First-principles data

crystal  system  method  remark  activation energy relative to the separately adsorbed reactants [eV]
reaction Ir(C2H4)2(Cp)* + H* → Ir(C2H4)2* + CpH* on Si-terminated IrSi(011) (axes b < a < c)  -  optB88-vdW//rev-vdW-DF2  the same calculation in rev-vdW-DF2 missed its lab check; the path may rise further; the barrier may be far too high, as the path may not begin at the reactant's lowest pose; only an estimate, as no saddle converged  1.46
reaction Hf(MeCp)2* + H* → Hf(MeCp)* + MeCpH* on Hf/N-terminated HfN(100)  MeCpH: 1-methylcyclopentadiene  rev-vdW-DF2  this method missed its lab check; only an estimate, as no saddle converged  1.62
reaction CH2CH(CH2)O* + O* → CH2CH(CH)O* + OH* on the Ir(100) surface  -  rev-vdW-DF2  this method missed its lab check  0.97
the reaction MoH2Cp2* + H* → MoHCp2* + H2* on Si-terminated Mo5Si3(110)  -  optB88-vdW//rev-vdW-DF2  the same calculation in rev-vdW-DF2 missed its lab check; a lower path, on which other bonds change too, may exist  1.69
Rh(100) surface reaction step Al(CH3)3(s) + RhCl(CO)2(s) → Al(CH3)3Cl(s) + Rh(CO)2(s), with (s) denoting an adsorbed surface species  -  RPBE//rev-vdW-DF2  DFT didn't follow the whole path; the top lies below the separated reactants or products  0.09
the reaction Mo(CH2CHCH2)Cp(CO)2* + H* → MoCp(CO)2* + CH3CHCH2* on Mo(321)  -  optB88-vdW//rev-vdW-DF2  the same calculation in rev-vdW-DF2 missed its lab check; an adsorbate's ring lies on the surface, and has nearly left its metal; the saddle is only one stage's, and another may be higher; the barrier may be far too high, as the path may not begin at the reactant's lowest pose; DFT didn't follow the whole path  1.22
*Ru(CH3)Cl3 + *H → *RuCl3 + *CH4 on the mixed Al/Ru-terminated RuAl(110) surface  -  rev-vdW-DF2  this method missed its lab check; the saddle is only one stage's, and another may be higher; DFT didn't follow the whole path  0.93
reaction Co(Me-amd)2* + H* → Co(Me-amd)* + HMe-amd* on Co(0001)  HMe-amd: N,N'-dimethylacetamidine, Me-amd: N,N'-dimethylacetamidinate  rev-vdW-DF2  this method missed its lab check  1.95
the reaction AlH3* + CuCl* → AlH3Cl* + Cu* on Al/Cu-terminated η2-CuAl(001) (axes b < c < a)  -  rev-vdW-DF2  this method missed its lab check; a lower path, on which other bonds change too, may exist  0.77
the reaction H2O* + O* → 2 OH* on Al/Cu-terminated θ-CuAl2(101)  -  RPBE//rev-vdW-DF2  -  0.24
reaction Ru(CH2CHCHCH2)(PhEt)* + O* → Ru(CH2CHCHCH)(PhEt)* + OH* on Ru(0001) precovered with 7.5 O per nm²  1.59 nm² cell, PhEt: ethylbenzene  optB88-vdW//rev-vdW-DF2  the same calculation in rev-vdW-DF2 missed its lab check on clean surfaces' barriers; an adsorbate's ring lies on the surface, and has nearly left its metal; an adsorbed state may be short-lived; the barrier may be far too high, as the path may not begin at the reactant's lowest pose  1.84
the reaction Ni(EtCp)2* + H* → Ni(EtCp)* + EtCpH* on Ni/Si-terminated NiSi(010) (axes b < a < c)  EtCpH: 1-ethylcyclopentadiene  optB88-vdW//rev-vdW-DF2  the same calculation in rev-vdW-DF2 missed its lab check; the path may rise further; only an estimate, as no saddle converged  1.33
reaction TiCpCl3* + Si* → TiCpCl2* + SiCl* on Si-terminated C54-TiSi2(111) precovered with 8.8 Si per nm²  1.82 nm² cell  RPBE//rev-vdW-DF2  the saddle has no imaginary mode on a rigid slab; the surface itself rearranges; the search may have missed a lower arrangement of the layer  1.93
reaction Ti(CH3CH(CH3)O)4* + H* → Ti(CH3CH(CH3)O)3* + CH3CH(CH3)OH* on Si/Ti-terminated Ti5Si3(0001)  -  optB88-vdW//rev-vdW-DF2  the same calculation in rev-vdW-DF2 missed its lab check; the program warned about an electronic state; the saddle is only one stage's, and another may be higher; a much lower path may exist; DFT didn't follow the whole path  2.79
the reaction Cu(hfac)(cod)* + O* → Cu(hfac)* + cyclo[CH(O)CH2CH2CHCHCH2CH2CH]* on Cu(111)  cod: 1,5-cyclooctadiene, hfac: hexafluoroacetylacetonate  rev-vdW-DF2  this method missed its lab check; the saddle is only one stage's, and another may be higher; the barrier may be far too high, as the path may not begin at the reactant's lowest pose; DFT didn't follow the whole path  1.18
the reaction TaBr5* + Si* → TaBr4* + SiBr* on Si-terminated TaSi2(10-12) precovered with 11.8 Si per nm²  1.53 nm² cell  rev-vdW-DF2  this method missed its lab check on clean surfaces' barriers; the surface itself rearranges  0.69
reaction Ni(CH2CHCH2)(Cp)* + H* → Ni(CH2CHCH2)* + CpH* on Al-terminated Ni2Al3(10-11)  -  optB88-vdW//rev-vdW-DF2  the same calculation in rev-vdW-DF2 missed its lab check; the path may rise further; only an estimate, as no saddle converged  0.39
reaction ZrF4* + H* → ZrF3* + HF* on Si-terminated ZrSi2(021) (axes c < a < b)  -  rev-vdW-DF2  this method missed its lab check; the path's real top is probably higher; only an estimate, as no saddle converged  1.96
reaction ZrCp2Cl2* + Al(CH3)3* → ZrCp2Cl* + Al(CH3)3Cl* on Al-terminated D023-ZrAl3(110)  -  rev-vdW-DF2  this method missed its lab check; the path may rise further; only an estimate, as no saddle converged  0.60
Si2H6* + Cl* → SiH3SiH2* + HCl* at the Si-terminated (10-12) facet of NbSi2 with 9.1 Cl per nm² already preadsorbed  1.53 nm² cell  RPBE//rev-vdW-DF2  the surface itself rearranges; the layer rearranges into a lower form than its reference; an adsorbed state may be short-lived; it may split as it lands; the layer rearranges into a higher form than its reference, and a lower one may exist; the layer has a lower arrangement that the search missed; the barrier may be too high, as the path starts above the reactants' lowest state; the search may have missed a lower arrangement of the layer; may include a further rebuilding of the surface  2.93
the reaction Si3H8* + I* → SiH3SiH2SiH2* + HI* on Si-terminated Mo3Si(110) precovered with 5.9 I per nm²  1.35 nm² cell  optB88-vdW//rev-vdW-DF2  the same calculation in rev-vdW-DF2 missed its lab check on clean surfaces' barriers; it may split as it lands; the layer rearranges into a higher form than its reference, and a lower one may exist  2.00
Ti(CH3)Cl3* + AlH2* → Ti(CH3)Cl2* + AlH2Cl* step on the (110) surface of Al3Ti with Al termination  -  r2SCAN+rVV10//rev-vdW-DF2  the same calculation in rev-vdW-DF2 missed its lab check; may include the slab's own magnetism  0.29
the reaction cyclo[CCHCH2CHCCHCH2CH]* + O* → cyclo[CCCH2CHCCHCH2CH]* + OH* on Pt(111)  -  rev-vdW-DF2  this method missed its lab check  1.49
Ni(111) surface reaction step NiCl2(s) + BH2(s) → NiCl(s) + BH2Cl(s), with (s) denoting an adsorbed surface species  -  rev-vdW-DF2  this method missed its lab check; only an estimate, as no saddle converged  0.50
reaction Co(tmeda)Cl2* + SiCl3* → Co(tmeda)Cl* + SiCl4* on Si-terminated CoSi2(111)  tmeda: tetramethylethylenediamine  optB88-vdW//rev-vdW-DF2  the same calculation in rev-vdW-DF2 missed its lab check; close to its periodic image, so may depend on the cell's size; further bonds break past the saddle  0.47
reaction HfCp2Cl2* + SiCl3* → HfCp2Cl* + SiCl4* on Si-terminated HfSi(210) (axes b < c < a)  -  optB88-vdW//rev-vdW-DF2  the same calculation in rev-vdW-DF2 missed its lab check; only an estimate, as no saddle converged; further bonds break past the saddle; the top lies below the separated reactants or products  1.40
reaction Si2H6* + Cl* → SiH3SiH2* + HCl* on Si-terminated PtSi(011) (axes b < a < c) precovered with 6.3 Cl per nm²  1.58 nm² cell  r2SCAN+rVV10//rev-vdW-DF2  the same calculation in rev-vdW-DF2 missed its lab check on clean surfaces' barriers; the layer rearranges into a higher form than its reference, and a lower one may exist; the barrier may be too high, as the path starts above the reactants' lowest state; the surface itself rearranges  1.66
the reaction NiCl2* + H* → NiCl* + HCl* on Si-terminated NiSi2(111) precovered with 7.8 H per nm²  1.15 nm² cell  RPBE//rev-vdW-DF2  the layer rearranges into a higher form than its reference, and a lower one may exist; it may split as it lands  1.04